First-principles data

With r2SCAN+rVV10, we obtain for the (010) surface plane of C$_6$H$_5$Br$_3$Se in No. 15 (a half layer of Br termination above 2 Se) a height of occupied surface states above the valence-band maximum (VBM) of 0.13 eV and a tensile surface stress τ averaged over in-plane directions of 0.1 N/m. With r2SCAN meta-GGA, we obtain for the (110) surface plane of Yb$_2$Ge$_2$O$_7$ in No. 227 (a half layer of YbGe termination above 2 O) a height of occupied surface states above the valence-band maximum (VBM) of 0.62 eV and a tensile surface stress τ averaged over in-plane directions of -0.8 N/m. Calculations on the (110) surface plane of La$_4$N$_2$Se$_3$ in No. 15 (LaN termination above Se) with r2SCAN+rVV10 yield a height of occupied surface states above the valence-band maximum (VBM) of 0.15 eV and a tensile surface stress τ averaged over in-plane directions of 1.4 N/m. With r2SCAN meta-GGA, we obtain for the (10-10) surface of Pr2O2Se in P-3m1 (ending in half a plane of Se over PrO) (remark: 4f levels left out) a height of occupied surface states above the valence-band maximum (VBM) of 0.15 eV and a tensile surface stress τ averaged over in-plane directions of -0.2 N/m. Calculations on the (0001) surface plane of Gd$_6$MoO$_{12}$ in No. 148 (3 O termination above 3 O and 3 Gd) with r2SCAN meta-GGA yield a height of occupied surface states above the valence-band maximum (VBM) of 0.21 eV and a tensile surface stress τ averaged over in-plane directions of 1.5 N/m. With r2SCAN meta-GGA, we obtain for the (010) surface plane of Mg$_3$Nb$_2$O$_8$ in No. 64 (O termination above MgNb) a height of occupied surface states above the valence-band maximum (VBM) of 0.86 eV and a tensile surface stress τ averaged over in-plane directions of -0.7 N/m. Calculations on the ($\bar{1}$11) surface plane of CaCO$_3$ in No. 2 (2 O termination above O) with r2SCAN meta-GGA yield a height of occupied surface states above the valence-band maximum (VBM) of 0.16 eV and a tensile surface stress τ averaged over in-plane directions of 0.9 N/m. With r2SCAN meta-GGA, we obtain for the (001) surface plane of Ca$_2$Al$_2$SiO$_7$ in No. 4 (O termination above CaSiO) a height of occupied surface states above the valence-band maximum (VBM) of 0.73 eV and a tensile surface stress τ averaged over in-plane directions of -1.3 N/m. With r2SCAN meta-GGA, we obtain for the (001) surface plane of Zn$_3$Ta$_2$O$_8$ in No. 15 (a half layer of Zn termination above 2 O) a height of occupied surface states above the valence-band maximum (VBM) of 0.11 eV and a tensile surface stress τ averaged over in-plane directions of 0.7 N/m. With r2SCAN meta-GGA, we obtain for the (211) surface plane of CrN in No. 71 (N termination above Cr) a height of occupied surface states above the valence-band maximum (VBM) of 0.28 eV and a tensile surface stress τ averaged over in-plane directions of 1.8 N/m. Calculations on the (100) surface of SrV2O6 in C2/c (ending in half a plane of O over O, V, half a plane of O and Sr) with r2SCAN meta-GGA yield a height of occupied surface states above the valence-band maximum (VBM) of 0.52 eV and a tensile surface stress τ averaged over in-plane directions of -0.1 N/m. With r2SCAN meta-GGA, we obtain for the (110) surface plane of Cs$_3$AlGe$_2$O$_7$ in No. 15 (a half layer of Cs$_4$O$_2$ termination above Ge) a height of occupied surface states above the valence-band maximum (VBM) of 0.16 eV and a tensile surface stress τ averaged over in-plane directions of 0.2 N/m.